We ran RPBE//rev-vdW-DF2 on the decomposition H$_{2}$O* → OH* + H* over Si-terminated IrSi(011), indexed with b < a < c and found that its activation barrier from the adsorbed reactant is 0.28 eV and its energy of the transition state relative to the gas-phase reactant is -0.05 eV.
We ran r²SCAN on r²SCAN+rVV10 geometries on a Si atom (bonded to 3 H and N) of intact adsorbed SiH3(NiPr2) on dried amorphous SiO$_{2}$ surface with strained, exposed Si and a free OH density of 1.4 nm⁻² (surface concentration Γ = 0.69 nm⁻²) (remark: one small patch, and a learned potential made the glass; the surface is metastable, as it has a lower form; at best metastable, as a reacted form is lower) and found that its Bader charge of Si (ground state) is 2.72 e, its Bader charge of Si (with the core hole, counting its charge) is 1.95 e and its adsorbate's gain of Bader electrons with the core hole (which overstates the charge transfer) is 0.13.
We ran RPBE ΔSCF on r²SCAN+rVV10 geometries on an O atom (bonded to C and Hf) of intact adsorbed Hf(OMe)4 on clean (110) surface of tungsten (surface concentration Γ = 0.88 nm⁻²) (remark: not checked against measurements) and found that its core-level O 1s binding-energy shift (relative to O bonded to C and Hf in gaseous Hf(OMe)4, after adding the adsorbate-free surface's work function) is -0.64 eV.
When the gas-phase dissociation tBuBr → CH3CBr(CH2)CH3 + H (parent molecule: tert-butyl bromide) is calculated with B2GP-PLYP-D3(BJ)//ωB97X-D3(BJ) (remark: not checked against measurements), the bond dissociation energy at 0 K is 4.14 eV.
We ran RPBE//rev-vdW-DF2 on PF$_{3}$/RuAl(100) (Al-terminated, Al precoverage 7.4 nm⁻²) (periodic surface cell of 1.07 square nanometres) (remark: the same calculation in rev-vdW-DF2 missed its lab check on clean surfaces) and found that its adsorption energy (negative if bound) is -0.07 eV.
We ran r²SCAN ΔSCF on an O atom (of a hydroxyl; neighbours Ga at 1.87 Å (which has 4 O), Zn at 2.09 Å (4 O), Zn at 2.09 Å (4 O); H at 1.000 Å; 1.0 Å from the defect) at interstitial H (charge +1; as a hydroxyl; nearest metals Ga at 2.5 Å, Zn at 2.5 Å, Zn at 2.5 Å, Zn at 2.6 Å and Ga at 3.0 Å) in non-crystalline InGaZnO$_{4}$ (remark: a learned potential made the glass; without the cell's charged background, about 0.2 eV higher per unit of positive charge) and found that its core-level O 1s binding-energy shift (relative to its element's mean in the defect-free film) is 2.10 eV.
We ran r²SCAN+rVV10 on a freestanding (10-10)-oriented film of wurtzite GaN (P63mc, 6 cation layers thick) (clean surface) (remark: not checked against measurements) and found that its surface stress along the cell's 3.19 Å edge (positive if tensile) is -1.95 N/m, its surface stress perpendicular to the cell's 3.19 Å edge (positive if tensile) is -1.16 N/m and its magnitude of the shear surface stress along the cell's 3.19 Å edge is 0.01 N/m.
When Si on the Hf sublattice at the 180° domain boundary on (010) in polar orthorhombic HfO$_{2}$ (Pca2_1, No. 29) (with the tetragonal pattern reversed and the polar layers in register, which is locally Pbca, charge 0, defect at (0, 0, 0) of the non-polar parent's cell, one defect per 53 Å² of wall, wall moving with oxygen staying in its cation tetrahedron) is calculated with LDA on r²SCAN+rVV10 geometries (remark: not checked against measurements), the barrier for the wall to step through the defect (easier direction) is 1.389 eV, the barrier for the wall to step through the defect (harder direction) is 1.749 eV, the highest overall climb for the wall to pass the defect (easier direction) is 1.986 eV, the highest overall climb for the wall to pass the defect (harder direction) is 1.986 eV and the barrier for the same area of wall without the defect is 1.975 eV.